Calculated properties

coincidence interface of tetragonal WSi2(110) with Ta-terminated WC-type TaN(0001), surface cell ratio 4:9, misorientation 0.2°, ε1 = 3.1% and ε2 = 2.3% in TaN | r2SCAN (remark: not checked against measurements; an idealized interface) | cleavage energy within the WSi2, with the interfacial WSi2 layer remaining attached: 4.04 J/m2